First-principles data

HCHO* → HCO* + H* on Ru(0001) precovered with 2.9 tmm nm⁻², 1.02 nm² cell, tmm: trimethylenemethane
functional: optB88-vdW//rev-vdW-DF2
remark: not checked against measurements; an adsorbed state may be short-lived
reaction energy at infinite separation of the adsorbed species: -0.22 eV

amorphous SiOCN (hydrogen content 11 at.%, cell composition Si40O40N18C10H14), reaction Si-C + HCl → Si-Cl + H-C of one molecule with one Si-C bond, at one 1.98 Å bond picked for a low product, with the attacked Si bonded to 2 O, 1 N and 1 C, and the leaving C to 2 H and 2 Si at angles of 97°, 109° and 140° to the bond
functional: r2SCAN+rVV10
remark: this method missed its lab check on reaction energies; the glass is a bond-switching model
energy of reaction from the separated gas molecule and glass, negative when energetically favored: -2.77 eV